First-principles data

At the MACE-MPA-0 (machine-learned potential) level, Sc2LuAlO6 (space group R3) shows a C44 of 86.61 GPa, a Poisson's ratio (Voigt–Reuss–Hill average) of 0.284, a longitudinal sound speed in the polycrystalline material of 7.107 km/s, a transverse acoustic velocity vT in polycrystalline form of 3.904 km/s and a θD from elastic constants of 575.8 K.
According to r2SCAN meta-GGA, ZrRu3Si2Ge2 (space group Pm, #6) has a cell volume per atom of 16 Å³ per atom.
According to DFT (PBEsol), zinc-blende Si0.5Sn0.5 has a modulus of rigidity (Hill average) of 38.29 GPa, a VRH-averaged elastic modulus E of 95.11 GPa, a ΔE (vs. P3m1 phase) of 20.22 meV per atom, a Poisson's ratio (Voigt–Reuss–Hill average) of 0.242 and an empirically estimated Vickers hardness of 5.782 GPa.
According to r2SCAN meta-GGA, SnHgZnTe3 (space group Cm, #8) has a formation energy from the elements of -0.2 eV atom⁻¹.
According to PET-MAD-S 1.6+D3(BJ) (machine-learned potential), alpha-B6O (under uniaxial strain of +0.8% in the [1-100] direction) has a total energy per atom referenced to zero strain of 0.794 meV per atom and an applied uniaxial stress (σ > 0 for tension) of 4.231 GPa.
According to WC, TaMo7N8 (space group P3m1) has a density of electronic states g(E) within roughly 0.4 eV on either side of the Fermi level of 0.444 states/eV per atom.
At the WC level, CuFe2O4 (space group Fd-3m, #227) shows a density of electronic states g(E) within roughly 0.4 eV on either side of the Fermi level of 0.768 states/eV per atom, a near-EF spin polarization of -89.59 % and a largest on-site spin moment of 1.351 Bohr magnetons.
At the DFT (PBEsol) level, ordered CdS0.8Te0.2 (space group I-4m2, #119) shows an a of 4.234 Å, a unit cell dimension c of 29.58 Å, a density of 5.124 g cm⁻³ and a mean distance to the closest neighbouring atom of 2.562 Å.
At the DFT (PBEsol) level, MnS (space group R-3m) (-2.4% biaxial strain in the (0001) plane) (remark: doubtful: the gap is so narrow that the bands may be crossed or inverted) shows a calculated band gap of 0.1 eV.
At the PBE+D3 level, high quartz (SiO2) shows a ΔE (vs. C2/c phase) of 6.75 meV per atom.
According to LAK, RbCuMgF4 (space group P4/mmm, #123) has a calculated band gap of 0.4 eV.
According to DFT (PBEsol), ScGaO3 (space group Cm) (on the lattice of ScAlO3) has a calculated band gap of 3.2 eV.